Formula  Symmetry  System  Method  Remark  Result
Ir (iridium)  Fm-3m  solute Ru on the (111) surface, substitutional Ru in the topmost Ir layer at the base of a close-packed step (type B, triangular microfacet), Ru–Ru spacing 8.1 Å along the step, unreconstructed vicinal (332) with 12.5 Å terraces  GGA-PBEsol  converged only to about 0.04 eV  change in the work function from the clean surface's 0.12 eV
wurtzite beryllia  -  B substitutional on Be (B_Be), spin-polarized, total moment 1 μB at charge state -2 and 0 μB at charge state -3, not the lowest-energy structure but a metastable one at charge state -3  r²SCAN  it has rearranged away from the named sites; one charge is never the lowest (negative U); such values missed their lab check  emission width at 0 K (hole capture at charge -3) 0.83 eV
SiH2I on EtCp-precovered (1.9 nm⁻²) Co/Si-terminated CoSi(100)  -  periodic surface cell of 1.56 square nanometres  r2SCAN+rVV10//rev-vdW-DF2  the same calculation in rev-vdW-DF2 missed its lab check on clean surfaces; the slab's lower magnetic state isn't used  formation energy (against SiH4(g), HI(g) and H2(g)) -3.05 eV
perovskite (CaTiO3)_8 containing 2 Ca-site Nd and 2 Ti-site Al  -  one special quasirandom structure relaxed to zero stress, space group Pm, pseudocubic a ≤ b ≤ c  PBEsol on r2SCAN+rVV10 geometries  not checked against measurements  mean Born effective charge of Ti along a 6.77 e; mean Born effective charge of Ti along b 6.23 e; mean Born effective charge of Ti along c 6.30 e; mean Born effective charge of Al along a 2.98 e; mean Born effective charge of Al along b 3.75 e; mean Born effective charge of Al along c 3.95 e
InAlP2 (P-4m2) with Cd on 6.25% of the Al sites (6.8×10²⁰ cm⁻³)  -  ordered alloy, periodic array of neutral dopants, at the undoped r2SCAN lattice, no spin-orbit coupling  TASK on r2SCAN geometries  the same calculation in HSE06 missed its lab check  optical effective mass (undoped host with as many holes in rigid bands) 0.646 m_e; unscreened plasma energy (undoped host with as many holes in rigid bands) 1.21 eV
amorphous In-Ga oxide (In:Ga = 1:1)  -  O atom (bonded to 2 In and 2 Ga; 2.79 Å from the defect) at interstitial H (charge +1; as a hydroxyl; nearest metals Ga at 2.4 Å, Ga at 2.7 Å, In at 2.8 Å, In at 2.8 Å and In at 2.8 Å)  r²SCAN  not checked against measurements; a learned potential made the glass; without the cell's charged background, about 0.2 eV higher per unit of positive charge; with the core hole its sign may differ  initial-state O 1s binding-energy shift (relative to its element's mean in the defect-free film) 0.63 eV; initial-state O 1s binding-energy shift (relative to the same atom without the defect) 0.16 eV
monoclinic hafnia  -  Ca substitutional on Hf neighboring a H interstitial defect (Ca_Hf–H_i), spin-polarized, total moment 1 μB at charge state -2 and 0 μB at charge state -3, not the lowest-energy structure but a metastable one at charge state -2  r²SCAN  one charge is never the lowest (negative U); the pair isn't bound at some charges; the host also self-traps holes; from an extrapolated curve; such barriers missed their lab check, and real ones can be far lower  classical capture barrier from the configuration-coordinate curves (hole capture at charge -3) 0.20 eV
C_Se in the top Se plane paired with the nearest-site C_Se in the bottom plane of free-standing ML 2H-WSe2  -  -  r2SCAN+rVV10  not checked against measurements  formation energy when neutral (from graphite and solid Se) 6.00 eV
GaAs (gallium(III) arsenide)  -  Pt substitutional on Ga (Pt_Ga), charge +1, spin 1, about Cs symmetry, nucleus: Pt with 4 As at 2.42 to 2.44 Å, part of the defect and with the most spin  DD-PBE0 on HSE06 geometries  transition-metal guests' couplings missed their lab check; the ground state is unsure; sensitive to the k-mesh; much of the isotropic part may be the PAW potential's error; the orbital term is left out, and may be large  isotropic ¹⁹⁵Pt hyperfine coupling a -332 MHz
amorphous In-Zn mixed oxide with a molar In-to-Zn ratio of 1:1  -  O atom (bonded to 3 In and 1 Zn; 2.00 Å from the defect) at an O vacancy (charge +2; the missing O was bonded to 3 In and 1 Zn; nearest metals Zn at 1.8 Å, In at 2.5 Å, In at 2.7 Å, In at 2.7 Å and Zn at 3.0 Å)  LAK on r2SCAN geometries  such values missed their lab check; a learned potential made the glass; includes a lasting rearrangement of the glass  quadrupole coupling C_Q of ¹⁷O -2.87 MHz
4-atom Ni cluster on the β-Si3N4(10-10) surface terminated by 4.5 NH2 and 4.5 NH per nm²  -  minimum-energy configuration found, non-reacted with the surface  rev-vdW-DF2  the same calculation in r2SCAN+rVV10 missed its lab check; an atom lies within the surface; rests on an intact structure that is metastable against reacting with the surface  energy to split into adsorbed clusters of 2 and 2 atoms 2.20 eV
amorphous Si46N32C26H28 (SiCN:H, [H] = 21 at.%)  -  reaction Si-N + HCl → Si-Cl + H-N of one molecule with one Si-N bond, one site selected as typical, initial bond length 1.73 Å, attacked Si linked to 2 N and 2 C, leaving-group N to 3 Si at 121° and 122° to the bond being broken  r2SCAN+rVV10  the glass is a bond-switching model; this glass's gap and easiest reactions may be those of defects; the attacked bond doesn't fully break  zero-point correction to the transition-state energy (relative to the free gas and the empty glass) -0.01 eV; zero-point correction to the reaction energy (from the free gas and the empty glass) 0.15 eV
Al3Zr  I4/mmm  free-standing 0.47 nm diameter [100] nanowire, D023 structure, 4 atoms per repeat, as Al3Zr  RPBE on rescaled r2SCAN geometries  not checked against measurements  excess energy over the bulk crystal (0 K) 1.667 eV/atom; excess energy per nominal surface area (0 K) 1.78 J/m²
Se-site-doped 2H-WSe2 (P63/mmc) with an atomic ratio Si/(Se + Si) of 2.08% (6.7×10²⁰ cm⁻³)  -  neutral dopants periodically arranged in the layered bulk, cell fixed to the undoped r2SCAN+rVV10 one, spin-orbit interaction omitted  r2SCAN on r2SCAN+rVV10 geometries  not checked against measurements  band velocity relative to the undoped band's (corrected for the array's band folding, valence band, at the level that one hole per dopant would reach) 0.77; spectral weight kept by the unfolded band (valence band, at the level that one hole per dopant would reach) 74 %; share of the band on Si (valence band, at the level that one hole per dopant would reach) 1.5 %; share of the band on the replaced atom before doping (valence band, at the level that one hole per dopant would reach) 0.5 %
protolytic elimination of CH4 from BH2CH3 + H2 to form BH3 in the gas phase  -  -  ωB97M-V//ωB97X-D3(BJ)  -  reaction enthalpy at 298 K -1.2 kJ/mol; Gibbs energy of reaction at 100 °C and 1 bar 0.1 kJ/mol; Gibbs energy of reaction at 200 °C and 1 bar 0.9 kJ/mol; Gibbs energy of reaction at 300 °C and 1 bar 2.1 kJ/mol; Gibbs energy of reaction at 400 °C and 1 bar 3.5 kJ/mol
TaCl5 adsorbed on Al-terminated Al3Ta(110) precovered with 7.2 CH3 per nm²  -  1.4 nm² cell  optB88-vdW//rev-vdW-DF2  the same calculation in rev-vdW-DF2 missed its lab check on clean surfaces; an adsorbed state may be short-lived; the layer has a lower arrangement that the search missed; it binds differently on the clean surface  change in adsorption energy from the clean surface (positive if weaker) 1.70 eV